Computed values

## Σ65 (970)[001] symmetric tilt grain boundary in bcc Mo
DFT-PBEsol results
remark: the same calculation in r2SCAN missed its lab check
GB energy: 1.490 J m-2

## asymmetric 61.9° grain boundary (1 -5 5)/(-7 -1 1) (Σ17) in CsCl-type RuAl
DFT-PBEsol results
remark: not checked against measurements; a lower structure may exist
GB energy: 1.63 J m-2

## Σ17 [001] symmetric tilt boundary with (530) boundary planes in CsCl-type IrAl
RPBE results
remark: not checked against measurements
GB energy: 1.281 J m-2

## asymmetric Σ9 (552)/(-1-12) grain boundary with tilt axis [1-10] in face-centered cubic iridium
DFT-PBEsol results
remark: the same calculation in r2SCAN missed its lab check
GB energy: 1.579 J m-2

## fcc Rh Σ25(534)[11-2] STGB
DFT-PBEsol results
remark: the same calculation in r2SCAN missed its lab check
GB energy: 1.465 J m-2

## Σ49 (9-14)[11-2] symmetric tilt grain boundary in fcc Al
DFT-r2SCAN results
remark: this method missed its lab check
GB energy: 0.703 J m-2
excess volume per unit interface area: 0.48 Å

## Σ67 (337)[1-10] symmetric tilt grain boundary in rock-salt HfN
DFT-PBEsol results
remark: not checked against measurements; may depend on the cell's size
GB energy: 2.478 J m-2

## fcc Cu [110]-tilt asymmetric GB (-6 6 5)/(1 -1 -3) (34.3°)
DFT-PBEsol results
remark: not checked against measurements; may depend on the cell's size
GB energy: 0.82 J m-2

## asymmetric 40.5° grain boundary (5 -14 3)/(-5 -13 6) (Σ23) in bcc Nb
RPBE results
remark: not checked against measurements; may depend on the cell's size
GB energy: 1.14 J m-2

## the Σ3 (77-8)/(-1-14)[1-10] asymmetric tilt grain boundary in bcc W
DFT-PBEsol results
remark: the same calculation in r2SCAN missed its lab check
GB energy: 1.199 J m-2

## (11-21)[1-100] symmetric tilt grain boundary in hcp Ru
DFT-PBEsol results
remark: the same calculation in r2SCAN missed its lab check
GB energy: 1.031 J m-2

## asymmetric tilt GB with tilt axis [110], misorientation angle 24.7° and boundary planes (-6 6 5) and (-7 7 1) in CsCl-type NiAl
DFT-r2SCAN results
remark: not checked against measurements; a lower structure may exist
GB energy: 1.37 J m-2

## Σ11 (113)[1-10] symmetric tilt grain boundary in rock-salt TiN
DFT-r2SCAN results
remark: not checked against measurements
GB energy: 2.696 J m-2
excess volume per unit interface area: 1.03 Å

## the Σ3 (77-5)/(-1 -1 11)[1-10] asymmetric tilt grain boundary in fcc Au
RPBE results
remark: the same calculation in r2SCAN missed its lab check
GB energy: 0.230 J m-2

## Σ17[001](530) symmetric tilt GB in BCC Fe
RPBE results
remark: the same calculation in r2SCAN missed its lab check
GB energy: 1.478 J m-2

## the Σ15 (5-12)[11-2] symmetric tilt grain boundary in diamond-cubic Ge
DFT-PBEsol results
remark: not checked against measurements; may depend on the cell's size
GB energy: 0.585 J m-2

## (130) twinning boundary of C54 TiSi2, in the a<b<c setting
DFT-r2SCAN results
remark: not checked against measurements
GB energy: 0.715 J m-2
excess volume per unit interface area: -0.06 Å

## [1-10] asymmetric tilt Σ3 (11-1)/(-1-15) GB of C (diamond structure)
DFT-r2SCAN results
remark: not checked against measurements; a lower structure may exist; the boundary was relaxed in a higher electronic state
GB energy: 3.313 J m-2
interfacial excess volume per unit area: 0.29 Å

## (30-34) twin boundary of WC-structured TaN
RPBE results
remark: not checked against measurements; a lower structure may exist
GB energy: 2.218 J m-2

## the Σ83 (119)[1-10] symmetric tilt grain boundary in rock-salt TaC
RPBE results
remark: not checked against measurements
GB energy: 1.820 J m-2